First-principles data

When decohesion at a (111) layer of tellurium atoms substituting for iridium in Ir (Fm-3m) (Te coverage 3.91 atoms nm⁻² or 1 per 4 primitive 1×1 cells, no net cell charge, cleavage through a 2.22 Å interlayer gap, Te on the relaxed free surface after separation) is calculated with DFT (r2SCAN), the work function (of the face with Te) is 4.7 eV. We ran hybrid DFT (HSE06) on a F substitutional on O next to a Ti substitutional on Hf in o-HfO<sub>2</sub> (Pca2<sub>1</sub>) (charge +2, spin 1/2, on the O site with 3 Hf at a mean 2.10 Å, about C1 symmetry, nucleus: F with 2 Hf at 2.10 to 2.22 Å and 1 Ti at 2.47 Å, part of the defect, 2.77 Å from the atom with the most spin) (remark: the electron may be partly the host's own; in a test radical the isotropic part was over 25% off the all-electron value) and found that its principal ¹⁹F hyperfine value (smallest in size) is -6.40 MHz, its principal ¹⁹F hyperfine value (middle in size) is -10.0 MHz, its principal ¹⁹F hyperfine value (largest in size) is -11.3 MHz and its core-polarization part of the isotropic ¹⁹F hyperfine coupling is 0.66 MHz. When the 8-formula-unit CaTiO<sub>3</sub> perovskite supercell with 4 Na substituted for Ca and 4 Ta for Ti (space group P1, single quasi-random configuration, relaxed stress-free cell, referred to pseudocubic axes a ≤ b ≤ c) is calculated with PBEsol on r²SCAN+rVV10 geometries (remark: not checked against measurements), the mean Born effective charge of Ti along a is 6.99 e, the mean Born effective charge of Ti along b is 6.73 e, the mean Born effective charge of Ti along c is 6.58 e, the mean Born effective charge of Ta along a is 7.98 e, the mean Born effective charge of Ta along b is 7.92 e and the mean Born effective charge of Ta along c is 7.76 e. When H_i in a-In-Sn-Zn-O (In:Sn:Zn = 4:1:1) (site mean, E<sub>F</sub> set to the CBM, μ = ½E(H<sub>2</sub>)) is calculated with DFT (r2SCAN) (remark: a learned potential made the glass; not checked against measurements), the formation energy (charge +1) is -1.28 eV and the formation energy (charge -1, counting only the hydride at -1) is 1.69 eV. When cyclo[CCH(O)CHCHCH](ads) + O(ads) → cyclo[C(O)CCHCHCH](ads) + OH(ads) on Cu(111) is calculated with harmonic transition-state theory on rev-vdW-DF2 (remark: this method missed its lab check on barriers), the log10 of the forward rate constant in s⁻¹ (200 °C, per site at unit coverages) is 8.4, the log10 of the forward rate constant in s⁻¹ (300 °C, per site at unit coverages) is 9.3, the log10 of the forward rate constant in s⁻¹ (400 °C, per site at unit coverages) is 9.9 and the log10 of the backward rate constant in s⁻¹ (300 °C, per site at unit coverages) is 1.5. When a vacancy of C next to interstitial H in C (Fd-3m) (net spin 0 μB at charge +1 and 1 μB at charge 0) is calculated with DD-r²SCAN (remark: may be a broken-symmetry spin state; such values missed their lab check), the relaxation energy (charge +1, from the geometry of charge 0) is 0.13 eV, the Huang Rhys factor (charge +1, from the geometry of charge 0) is 1.3, the effective phonon energy (charge +1, along the +1/0 configuration coordinate) is 105 meV, the relaxation energy (charge 0, from the geometry of charge +1) is 0.15 eV, the Huang Rhys factor (charge 0, from the geometry of charge +1) is 1.4 and the effective phonon energy (charge 0, along the +1/0 configuration coordinate) is 111 meV. We ran optB88-vdW//rev-vdW-DF2 on the step SiH<sub>2</sub>Cl<sub>2</sub>* → SiH<sub>2</sub>Cl* + Cl* on Cp-precovered NiSi(111) (Ni/Si termination, 1.9 Cp nm⁻²) (surface cell area 1.54 nm²) (remark: not checked against measurements; an adsorbed state may be short-lived) and found that its reaction energy (each species adsorbed separately) is -1.50 eV. We ran DFT (r2SCAN) on S at an interstitial site in Ru (P6<sub>3</sub>/mmc) (ground-state site, S–Ru coordination number 6, sulfur uptake from H<sub>2</sub>S with H<sub>2</sub> evolution) (remark: not checked against measurements; the small cell strains the interstitial, raising its energy) and found that its solution energy (without zero-point energy) is 4.19 eV and its solution energy (with zero-point energy) is 4.14 eV. When lone lead atom on a free-standing one-layer 1T-PtSe<sub>2</sub> membrane with two Se vacancies, one in each face and as near each other as possible (adsorbed state, 46-atom supercell of the sheet) is calculated with r²SCAN+rVV10, the highest filled level relative to the vacuum (on the atom's side) is -5.27 eV and the lowest empty level relative to the vacuum (on the atom's side) is -4.78 eV. When a Zn atom (bonded to 4 O at 1.94 to 2.06 Å) (the lower in coupling of 2 such) in amorphous gallium-zinc oxide (1:5 Ga:Zn) (quenched sample no. 4, free of defects) is calculated with DFT (r2SCAN) (remark: such values missed their lab check; a learned potential made the glass; the sign means little, as η is near 1), the quadrupole coupling C_Q of ⁶⁷Zn is -17.1 MHz and the field-gradient asymmetry η is 0.91. When the [-12-10]-oriented step edge on the (10-10) face of Co (P6<sub>3</sub>/mmc) (one-layer step derived from non-reconstructed vicinal (40-41), 15.8 Å terraces capped by a narrowly spaced plane pair, second most energetically favorable edge termination at the PBEsol level, its lowest-coordination site being Co with 6 nearest neighbors) is calculated with RPBE on rescaled PBEsol geometries (remark: the same calculation in r2SCAN+rVV10 missed its lab check), the step formation energy per period is 547 meV and the step formation energy per length is 217.5 meV/Å. When gaseous MoO2(NH2)(iPr-amd)⁺ (doublet, cation of: amido(N,N'-diisopropylacetamidinato)dioxomolybdenum) is calculated with ωB97X-D3(BJ), the Hirshfeld charge on the Mo atom is 0.94 e, the Hirshfeld charge on each O atom is -0.31 e, the Hirshfeld charge on the amido ligand is -0.03 e, the Hirshfeld charge on the N,N'-diisopropylacetamidinato ligand is 0.71 e, the Hirshfeld spin population on the Mo atom is 0.00 and the Hirshfeld spin population on each O atom is 0.01. When the formation of [WO(H2PO4)(OH)2(H2O)2] and H2O from [WO(OH)3(H2O)2] and H3PO4 in aqueous solution (ligand, in any protonation state: phosphate) is calculated with PBE0-D3(BJ)/SMD//B3LYP-D4 with 12 explicit outer waters (remark: not checked against measurements, and ωB97M-V/SMD's mean absolute error on binding constants is 2.5 log units; a structure keeps a stray imaginary mode), the log10 of the equilibrium constant at 25 °C is 2.5. We ran rev-vdW-DF2//r²SCAN+rVV10 on the ligand transfer F* + SiHCl(CH3)2 → H* + SiFCl(CH3)2, which hands H to a top In atom (originally bonded to 6 F) on InF<sub>3</sub> (01-12) (1.17 nm² surface cell) (remark: not checked against measurements) and found that its adsorption energy before reaction (negative if bound) is -0.36 eV. We ran PBEsol on HSE06 geometries on an Y substitutional on Zr next to an Y substitutional on Zr in zircon (ZrSiO<sub>4</sub>) (charge -1, spin 1/2, about Cs symmetry, nucleus: Si with 4 O at 1.58 to 1.68 Å, 1.68 Å from the atom with the most spin) and found that its net spin on the atom (in its Voronoi cell) is -0.007 electrons. We ran DFT (r2SCAN) on a Ga atom (neighbours O at 1.85, 1.85, 2.03 and 2.13 Å; H at 1.64 Å; nearest metal In at 3.03 Å; 1.64 Å from the defect) at an O vacancy holding one H (charge +1; as H on metal; the missing O was bonded to 3 In and 1 Ga; nearest metals Ga at 1.8 Å, In at 2.2 Å, In at 2.5 Å, In at 2.8 Å and In at 3.6 Å) in amorphous In-Ga-Zn-O (In:Ga:Zn = 10:1:1) (remark: such values missed their lab check; a learned potential made the glass; the structure isn't a minimum in HSE06) and found that its quadrupole coupling C_Q of ⁷¹Ga is 17.1 MHz and its field-gradient asymmetry η is 0.46. We ran optB88-vdW//rev-vdW-DF2 on the surface dissociation step CHNH<sub>2</sub>* + * → CNH<sub>2</sub>* + H* on Co/Si-terminated CoSi<sub>2</sub>(110) (remark: the same calculation in rev-vdW-DF2 missed its lab check) and found that its activation barrier from the adsorbed reactant is 0.99 eV. We ran DFT (LDA) on the 8-formula-unit SrTiO<sub>3</sub> perovskite supercell with 4 Nd substituted for Sr and 4 Al for Ti (single SQS, unstressed, space group Cc (No. 9), a ≤ b ≤ c (pseudocubic), single-domain, T = 0 K, strain held fixed) (remark: the same calculation in r2SCAN+rVV10 missed its lab check; omits the quantum motion that keeps real SrTiO3 non-polar) and found that its lowest principal static permittivity is 33.4, its middle principal static permittivity is 36.6 and its highest principal static permittivity is 47.1. We ran r²SCAN+rVV10 on Bi_3 on Si(111):CH<sub>3</sub>, one CH<sub>3</sub> per outermost Si atom (most stable three-dimensional or standing geometry) and found that its shortest Bi-Bi distance within the cluster is 2.86 Å, its shortest distance to a surface H atom is 3.27 Å, its net Bader charge on the cluster is 0.04 e, its net Hirshfeld spin moment on the cluster is 1.0 μB and its adhesion energy against the free cluster frozen in this shape (positive if bound) is 0.33 eV. When monoclinic (P21/c) Hf0.25Zr0.75O2 with Ti on 3.12% of the cation sites (stress-free, one quasi-random Zr24Hf7TiO64 cell) is calculated with DFT (LDA), the mean static permittivity (at fixed strain) is 19.6, the lowest principal static permittivity (at fixed strain) is 15.8, the middle principal static permittivity (at fixed strain) is 20.5 and the highest principal static permittivity (at fixed strain) is 22.6. We ran DFT (r2SCAN) on W at an interstitial site in ZB GaAs (total magnetic moment 1 μB for q = +1 and 0 μB for q = 0) (remark: this method missed its lab check) and found that its transition level above valence band (+1/0) is 0.71 eV and its transition level below conduction band (+1/0) is 0.25 eV. When a surface Ti atom (bonded to 5 N, and to Cl of the adsorbate; 0.1 Å below the adsorbate-free surface's top heavy atom; one of 2 alike) beside the adsorbed product of the step TiCl3* → TiCl2* + Cl* (earlier: TiCl4 dissociates at its bond to Cl) on bare TiN(100) (coverage 0.86 per nm²) is calculated with RPBE ΔSCF on r²SCAN+rVV10 geometries (remark: its lab check passed, but had no case like this; its calibration, in a metal, may not carry over; the product may have lower forms), the core-level Ti 2p3/2 binding energy (from the Fermi level, calibrated to one measured line) is 454.84 eV. We ran DD-PBE0 on HSE06 geometries on a Ga substitutional on Mg in rocksalt MgO (defect charge 0, electron spin 1/2, local symmetry close to Oh) (remark: this charge is never the stable one) and found that its net spin on all the Ga atoms is 0.40 electrons, its net spin on all the Mg atoms is 0.09 electrons and its net spin on all the O atoms is 0.52 electrons. We ran HSE06 ΔSCF on r²SCAN+rVV10 geometries on an N atom (in C8H24N4Ta; bonded to 2 C and Ta; N-C 1.45 Å, N-Ta 1.95 Å) of the adsorbed product of the step Ge-H* + Ta(NMe2)5 → Ge-Ta(NMe2)4* + HNMe2 on Ge(100)-(2×1):H with H–Ge–Ge–H dimers (adsorption density 0.78 nm⁻²) (remark: its lab check passed, but had no case like this; the product may have lower forms; less sure, as electrons probably drifted into a level that the hole pulls down) and found that its core-level N 1s binding energy (from the vacuum level of the adsorbate-free surface, calibrated to one measured line) is 403.66 eV. When a Hf substitutional on Al next to the O vacancy in theta-Al<sub>2</sub>O<sub>3</sub> (C2/m) (charge 0, spin 1/2, on the Al site with 6 O at a mean 1.93 Å and the O site with 3 Al at a mean 1.79 Å, about Cs symmetry, nucleus: O with 2 Al at 1.75 to 1.89 Å and 1 Hf at 2.07 Å, 2.07 Å from the atom with the most spin, mean of 2 alike) is calculated with PBEsol on HSE06 geometries, the isotropic ¹⁷O hyperfine coupling a is -0.28 MHz, the axial ¹⁷O hyperfine coupling b (A∥ = a + 2b) is -4.98 MHz and the net spin on the atom (in its Voronoi cell) is 0.044 electrons. We ran DD-RSH-CAM on an Er substitutional on Hf in HfSiO<sub>4</sub> (I4<sub>1</sub>/amd) (remark: a lower state may be missing; the carriers may be the host's own; a charge may not be stable; a further charge may be stable; this method missed its lab check) and found that its highest stable charge is 1 e. When the gas-phase dissociative electron attachment e⁻ + Fe(CO)3(PF3) → Fe(CO)3⁻ + PF3 is calculated with ωB97M-V//ωB97X-D3(BJ) (remark: not checked against measurements; a ground state's spin is unsure), the thermochemical threshold energy at 0 K is -0.06 eV. When a bilayer of SnSSe (Se-Sn-S from the bottom) on ZrS2 in AbC BcA stacking (sites lettered from the bottom, anions in capitals, strained to a common lattice) is calculated with DFT (LDA) (remark: not checked against measurements), the energy relative to AbC AbC stacking is 23.80 meV per unit cell, the interlayer spacing between the facing atomic planes is 2.948 Å, the electrostatic potential step (vacuum above minus below) is -343.9 mV, the interlayer shear mode of rigid layers is 11.6 cm-1 and the interlayer breathing mode of rigid layers is 35.1 cm-1. When a Pd substitutional on Si in β-Si<sub>3</sub>N<sub>4</sub> (charge -3, spin 1/2, about C1 symmetry, nucleus: N with 3 Si at 1.72 to 1.77 Å, 3.14 Å from the atom with the most spin) is calculated with hybrid DFT (HSE06), the net p spin on the atom (in its PAW sphere) is 0.011 electrons. When a regular Si-Si bond with added F (charge 0; spin moment 1 μB; 0.9 Å into the Si from the interface; nearest its centre are F at 0.5 Å, Si at 1.9 Å and Si at 2.2 Å) in a stack of Si4O5N2 on Si(001) is calculated with PBEsol on HSE06 geometries (remark: atoms' shifts narrowly missed their lab check; one small model of the interface; a bond of the stack has broken), the initial-state Si 2p binding-energy shift caused by the defect (one atom 1.9 Å from the defect's centre) is 0.37 eV, the initial-state Si 2p binding-energy shift caused by the defect (one atom 2.2 Å from the defect's centre) is -0.29 eV, the initial-state O 1s binding-energy shift caused by the defect (one atom 2.4 Å from the defect's centre) is -0.16 eV, the initial-state Si 2p binding-energy shift caused by the defect (one atom 2.9 Å from the defect's centre) is -0.03 eV, the initial-state O 1s binding-energy shift caused by the defect (one atom 2.9 Å from the defect's centre) is 0.01 eV and the initial-state Si 2p binding-energy shift caused by the defect (one atom 3.1 Å from the defect's centre) is -0.05 eV. When SiMe3Cl adsorbed on GaN(10-10), with one OH on each top Ga and one H on each top N (coverage 1.01 per nm², reacted: split into SiC3H10O (with OH from the surface, unbound) and Cl (on Ga), 1 Si-Cl bond opened) is calculated with r²SCAN+rVV10 (remark: not checked against measurements; other products may be lower), the reactive adsorption energy from the gas (negative if exothermic) is -1.31 eV. We ran hybrid DFT (HSE06) on C on Si's site next to F on C's site in 4H-SiC (P63mc) (on the hexagonal site of Si and the quasi-cubic site of C, net spin 0 μB at charge +1 and 1 μB at charge 0) (remark: may be a broken-symmetry spin state; such values missed their lab check) and found that its relaxation energy (charge +1, from the geometry of charge 0) is 0.63 eV and its relaxation energy (charge 0, from the geometry of charge +1) is 0.74 eV.